Computed values

wurtzite AlN doped with 25% Y on the cation sites, stress-free, single Al36Y12N48 special quasirandom structure, collective polarization reversal through the hexagonal-BN-like intermediate / LDA (remark: not checked against measurements) / switching barrier 190.7 meV per formula unit / energy of the reversed state relative to the start, with the dopants left in place 10.1 meV per formula unit
cubic scandium oxide (#206), point defect Sn_Sc, substitutional 8a site bonded to 6 O, mean bond length at the site 2.12 Å, atoms exchanged with the pure elemental phases / rev-vdW-DF2 with HSE06 band edges (remark: not checked against measurements) / formation energy with Fermi level in mid gap 5.37 eV / most stable charge with Fermi level in mid gap 1 e
a free-standing (-111) film of 6 cation layers cut from monoclinic (P21/c) ZrO2, bare, doped with 1 Si for Zr per 44 Å² cell, dopants in the outermost cation layer / one-shot HSE06 on r2SCAN+rVV10 orbitals and geometries (remark: the same calculation in r2SCAN+rVV10 missed its lab check) / segregation energy from the film's middle (negative if favorable) -1.220 eV per Si
self-trapped holes (a peroxide at charge +2) in amorphous In-Zn oxide (In:Zn = 1:3), on atoms within a few Å of an O site at the top of the valence band, originally bonded to Zn at 1.96 Å, Zn at 2.03 Å, In at 2.17 Å, In at 2.18 Å / DD-PBE0 (remark: a learned potential made the glass; not checked against measurements, and a related check on crystals missed; a single hole may be bound too weakly; one site in one model; a lower form of another sort isn't counted) / effective correlation energy U -0.80 eV